crystal; system; method; remark; isotropic ²⁷Al HFCC [MHz]; axial part b of the aluminum-27 hyperfine interaction (A∥ = A_iso + 2b) [MHz]
sapphire (Al2O3); defect pair of Y incorporated on the Al sublattice and C incorporated on the O sublattice, charge -1, spin 1/2, about C1 symmetry, nucleus: Al with 5 O at 1.85 to 2.04 Å and 1 C at 1.91 Å, 1.91 Å from the atom with the most spin; DD-PBE0 on HSE06 geometries; the isotropic part lacks core polarization; -38.9; 2.64
w-AlN; Se incorporated on the N sublattice, charge 0, spin 1/2, about Cs symmetry, nucleus: Al with 4 N at 1.88 to 1.92 Å, 3.27 Å from the atom with the most spin; hybrid DFT (HSE06); the isotropic part lacks core polarization; 45.4; 1.39
baddeleyite (ZrO2); defect pair of Si incorporated on the Zr sublattice and Al incorporated on the Zr sublattice, charge 0, spin 1/2, about C1 symmetry, nucleus: Al with 6 O at 1.87 to 2.02 Å, part of the defect, 4.98 Å from the atom with the most spin; r²SCAN on HSE06 geometries; "a lower, rearranged state exists; the isotropic part lacks core polarization"; 0.12; 0.31